{"formula": "4H-silicon carbide", "sg": "P63mc", "case": "Ti_Si–C_i, 4H polytype, charge +1, spin 1/2, on the quasi-cubic site of Si, about Cs symmetry, nucleus: C with 1 C at 1.29 Å, 1 Si at 1.78 Å and 1 Ti at 2.07 Å, part of the defect, 1.29 Å from the atom with the most spin", "xc": "HSE06", "remark": "this charge is never the stable one", "smallest-magnitude principal value of the ¹³C hyperfine tensor [MHz]": 18.5, "¹³C hyperfine principal value A_2 (intermediate in magnitude) [MHz]": -28.7, "¹³C hyperfine tensor eigenvalue with the largest absolute value [MHz]": -30.3, "core contribution to A_iso(¹³C) [MHz]": -14.5}
{"formula": "amorphous InGaZnO4 (cooled at 270 K/ps)", "case": "O atom (neighbours Ga at 1.84 Å (which has 2 O), Ga at 1.94 Å (5 O), In at 2.18 Å (6 O); 2.68 Å from the defect) at an O vacancy holding one H (charge 0; as H on metal; the missing O was bonded to 1 In, 1 Ga and 1 Zn; nearest metals Ga at 1.3 Å, Zn at 2.2 Å, In at 2.3 Å, In at 3.1 Å and Ga at 3.5 Å)", "xc": "r2SCAN", "remark": "not checked against measurements; a learned potential made the glass; it may ionize in a larger cell; this form is never the stable one in HSE06", "Fermi contact coupling A_iso of ¹⁷O [MHz]": -46.1, "oxygen-17 principal hyperfine parameter A of smallest magnitude [MHz]": -33.2, "intermediate-magnitude principal value of the ¹⁷O hyperfine tensor [MHz]": -33.8, "principal ¹⁷O hyperfine coupling constant of largest magnitude [MHz]": -71.4}
{"formula": "amorphous oxide with a metal composition of In:Ga:Zn = 3:2:1", "case": "O atom (neighbours Ga at 1.90 Å (which has 5 O), In at 2.10 Å (6 O), In at 2.15 Å (6 O)), defect-free, quenched sample 3, 1 eV broadening, energy scale calibrated to ZnO's measured peak", "xc": "r²SCAN with a full core hole", "remark": "not checked against measurements; a learned potential made the glass", "O K-edge absorption intensity at the top of peak 1 of 3 (as a cross section) [Mb]": 0.92, "absolute height of the 2nd of 3 peaks in the oxygen K-edge absorption spectrum [Mb]": 0.91, "oxygen K-edge X-ray absorption cross section at peak 3 of 3 [Mb]": 0.33}
{"formula": "amorphous Ga-Zn oxide (Ga:Zn = 1:2)", "case": "O atom (neighbours Zn at 1.91 Å (which has 4 O), Zn at 1.94 Å (4 O), Zn at 1.96 Å (4 O), Ga at 2.05 Å (4 O)), defect-free, quenched sample 7, 1 eV broadening, energy scale calibrated to ZnO's measured peak", "xc": "LAK with a full core hole on r²SCAN geometries", "remark": "such values missed their lab check; a learned potential made the glass", "O K-edge XANES onset energy at σ = 0.25 Mb [eV]": 532.50, "centre of gravity of the oxygen K-edge X-ray absorption spectrum over 528–548 eV [eV]": 538.59, "energy position of peak 1 of 2 in the O K-edge X-ray absorption near-edge structure [eV]": 534.7, "O K-edge NEXAFS peak energy (2nd peak out of 2) [eV]": 543.0}
{"formula": "Ge-doped Σ11 (113)[1-10] symmetric tilt grain boundary in fcc Rh", "case": "substituting for Rh 1.3 Å from the boundary plane, one solute atom per 0.84 nm²", "xc": "r2SCAN", "remark": "this method missed its lab check", "impurity segregation energy with respect to the substitutional position in bulk Rh (negative = attractive) [eV]": -0.30}
{"formula": "monoclinic HfO2", "case": "Tc incorporated on the Hf sublattice, charge +2, spin 1/2, about C1 symmetry, nucleus: Tc with 7 O at 1.82 to 2.27 Å, part of the defect and with the most spin", "xc": "r²SCAN on HSE06 geometries", "N↑ − N↓ in the atom's Voronoi cell [electrons]": 0.791}
{"formula": "gaseous Hf(OMe)3(SMe)", "case": "name: (methanethiolato)trimethoxohafnium", "xc": "binary-encounter-Bethe (BEB) theory on G0W0 levels//ωB97X-D3(BJ)", "remark": "not checked against measurements", "total electron-impact ionization cross section Q_ion(10 eV) [Å²]": 0.393, "total electron-impact ionization cross section Q_ion(12 eV) [Å²]": 1.76, "total electron-impact ionization cross section Q_ion(15 eV) [Å²]": 4.53, "total electron-impact ionization cross section Q_ion(20 eV) [Å²]": 10.3, "total electron-impact ionization cross section Q_ion(30 eV) [Å²]": 18.5, "total electron-impact ionization cross section Q_ion(50 eV) [Å²]": 25.1}
{"formula": "amorphous In-Zn mixed oxide with a molar In-to-Zn ratio of 2:1", "case": "H atom (neighbours Zn at 1.73 Å (which has 4 O), In at 1.83 Å (4 O); nearest O at 2.24 and 2.63 Å) at an O vacancy with one H 2.6 Å away (charge 0; as H on metal; the missing O was bonded to 3 In and 1 Zn; the metals nearest to the vacant site are In at 1.8 Å, Zn at 1.9 Å, In at 2.2 Å, In at 2.7 Å and In at 3.4 Å)", "xc": "LAK on r²SCAN geometries", "remark": "a learned potential made the glass; the structure isn't a minimum in HSE06; it may ionize in a larger cell; this form is never the stable one in HSE06", "site-projected s spin magnetisation (PAW sphere) [electrons]": 0.011}
{"formula": "the second transition state in the aqueous cleavage of the W-N bond of WO2(OH)-NHWO2OH (a cluster model of the oxidised surface of a nitride of W) by HF2⁻", "case": "3 further explicit waters, etchant at 1 mol/L, a path on which the metal first binds the new group; at this point: W-N breaks", "xc": "ωB97M-V/SMD//B3LYP-D4", "Wiberg bond order (WBO) of the tungsten–nitrogen bond to the leaving group": 0.04, "central W atomic charge (IAO) [e]": 2.12, "q_IAO(leaving N) [e]": -0.93}
{"formula": "ZrO2(-111) (monoclinic, hydroxylated, bridging OH at 4.5 nm⁻²)", "case": "surface O atom (bonded to 3 Zr, and to Hf of the adsorbate; 1.3 Å below the adsorbate-free surface's top heavy atom) beside the adsorbed product of the step O-H* + O-HfCl3* → (O)2HfCl2* + HCl (earlier: HfCl4 binds at O-H and loses Cl as HCl), coverage 0.75 per nm²", "xc": "r²SCAN ΔSCF on r²SCAN+rVV10 geometries", "remark": "its lab check passed, but had no case like this; the product may have lower forms", "O 1s binding energy (referenced to the vacuum level of the adsorbate-free surface, calibrated to one measured line) [eV]": 534.21, "O 1s relative binding energy (substrate line set to zero) [eV]": -0.45, "initial-state contribution to the O 1s core-level shift relative to the substrate peak [eV]": -0.51, "final-state contribution to the O 1s core-level shift relative to the substrate peak [eV]": 0.06}
{"formula": "atomic H adsorbed on Al-terminated γ-TiAl(110) precovered with 15.3 Al per nm²", "case": "1.37 nm² cell", "xc": "rev-vdW-DF2", "net adsorbate charge (Bader partitioning of the electron density) [e]": -0.69, "change in work function due to adsorption [eV]": 0.11, "highest-frequency harmonic mode of the adsorbate [1/cm]": 1770}
{"formula": "Ir interstitial in a-GeO2", "case": "charge 0, mean over cells' lowest sites", "xc": "r²SCAN+rVV10 on r²SCAN geometries", "remark": "not checked against measurements; a learned potential made the glass", "dissolution energy relative to bulk Ir [eV]": 2.96, "E_sol vs. isolated Ir atom [eV]": -4.62}